DFT results

We ran DFT-r2SCAN on aluminum substituting for nickel at the Σ9 (221)[1-10] symmetric tilt grain boundary in CsCl-type NiAl (substituting on the most compressed Ni site, one antisite atom per 0.74 nm²) (remark: not checked against measurements) and found that its ΔE$_{seg}$ from a substitutional site in bulk NiAl (negative = attractive) is -1.22 eV.
We ran DFT-r2SCAN on Cl substituting for Ni at the coincidence interface of NiAl(110) with Si-terminated 3C-SiC(111) (on the highest-compression Ni site, 1 solute per 1.16 nm², 10:14 surface-cell ratio, 10.9° in-plane rotation, SiC under 1.4% and -0.6% strain) (remark: not checked against measurements; an idealized interface, with no sites tried inside the SiC) and found that its ΔE$_{seg}$ from a substitutional site in bulk NiAl (negative = attractive) is -0.21 eV.